Simulation summary

Task: estimate the r2SCAN meta-GGA result for a (110)-oriented Ba2SnS4 surface (space group #14).
Answer: ionisation energy 4.7 eV

Q: What does r2SCAN+rVV10 give for the (011) surface of Sr2GaSbS5 (space group Pnma)?
A: The ionisation energy is 5.1 eV.

Task: estimate the r2SCAN meta-GGA result for a (11-1)-oriented Rb3BAs2 surface (space group #15).
Answer: ionisation energy 3.0 eV

Task: estimate the r2SCAN meta-GGA result for the (0001) surface of Na2S (space group P63/mmc).
Answer: ionisation energy 3.5 eV

Q: What does r2SCAN+rVV10 give for a (210)-oriented CaAgSb surface (space group #62)?
A: The ionisation energy is 4.2 eV.

Task: estimate the r2SCAN meta-GGA result for the (110) facet of thortveitite (Sc2Si2O7) (space group #12).
Answer: ionisation energy 7.5 eV

Task: estimate the r2SCAN meta-GGA result for a (0001)-oriented ilmenite-type LiNbO3 surface.
Answer: ionisation energy 7.0 eV

Task: estimate the r2SCAN meta-GGA result for the (001) surface of Li2CaSiO4 (space group I-42m).
Answer: ionisation energy 5.1 eV

Q: What does r2SCAN meta-GGA give for a (001)-oriented LaBi2O4Cl surface (space group #123)?
A: The ionisation energy is 7.0 eV.

Q: What does r2SCAN+rVV10 give for a (100)-oriented BiGeSe surface (space group #12)?
A: The ionisation energy is 4.4 eV.

Q: What does r2SCAN meta-GGA give for a (20-1)-oriented Y2Cl3 surface (space group #12)?
A: The ionisation energy is 3.8 eV.

Task: estimate the r2SCAN meta-GGA result for a (010)-oriented wolframite-type ScTaO4 surface.
Answer: ionisation energy 7.3 eV

Q: What does r2SCAN meta-GGA give for a (100)-oriented In2AlN3 surface (space group #36)?
A: The ionisation energy is 5.3 eV.

Task: estimate the r2SCAN meta-GGA result for a (110)-oriented CuCrZrSe4 surface (space group #74).
Answer: ionisation energy 5.3 eV

Task: estimate the r2SCAN+rVV10 result for a (0001)-oriented MoSeS surface (space group #164).
Answer: ionisation energy 4.9 eV

Q: What does r2SCAN meta-GGA give for a (001)-oriented CsNaS surface (space group #129)?
A: The ionisation energy is 2.6 eV.

Q: What does r2SCAN meta-GGA give for a (110)-oriented ordered Cs0.75Na0.25Pb surface (space group #63)?
A: The ionisation energy is 2.3 eV.

Q: What does r2SCAN meta-GGA give for a (01-12)-oriented ScAlCO surface (space group #166)?
A: The ionisation energy is 3.6 eV.

Task: estimate the r2SCAN meta-GGA result for the (0001) surface of PbSb2O6 (space group P-31m).
Answer: ionisation energy 6.0 eV

Q: What does r2SCAN meta-GGA give for the (102) surface of ZnIn2GeN4 (space group I-42m)?
A: The ionisation energy is 5.2 eV.

Q: What does r2SCAN meta-GGA give for a (100)-oriented Ca(SCN)2 surface (space group #15)?
A: The ionisation energy is 6.7 eV.

Q: What does r2SCAN meta-GGA give for a (001)-oriented tetragonal NaAlH4 surface?
A: The ionisation energy is 6.8 eV.

Task: estimate the r2SCAN meta-GGA result for a (101)-oriented K2NiH5 surface (space group #123) (non-spin-polarized).
Answer: ionisation energy 3.0 eV

Q: What does r2SCAN meta-GGA give for a (001)-oriented LaAgNb2O7 surface (space group #119)?
A: The ionisation energy is 6.1 eV.

Q: What does r2SCAN meta-GGA give for the (110) surface of Na2Zn2O3 (space group P43212)?
A: The ionisation energy is 4.3 eV.

Q: What does r2SCAN+rVV10 give for a (001)-oriented LiIn3As2S2 surface (space group #115)?
A: The ionisation energy is 4.7 eV.

Task: estimate the r2SCAN+rVV10 result for a (010)-oriented RaBiO2I surface (space group #63).
Answer: ionisation energy 6.6 eV

Q: What does r2SCAN+rVV10 give for a (110)-oriented Al2GeTe surface (space group #122)?
A: The ionisation energy is 5.0 eV.

Task: estimate the r2SCAN meta-GGA result for a (20-1)-oriented Ga2Se5 surface (space group #5).
Answer: ionisation energy 5.5 eV

Q: What does r2SCAN meta-GGA give for a (001)-oriented tetragonal SrMoO4 surface?
A: The ionisation energy is 7.4 eV.

Task: estimate the r2SCAN+rVV10 result for a (100)-oriented gamma-Ca2SiO4 surface.
Answer: ionisation energy 4.5 eV

Q: What does r2SCAN meta-GGA give for a (001)-oriented Ba4Zr3O10 surface (space group #139)?
A: The ionisation energy is 4.1 eV.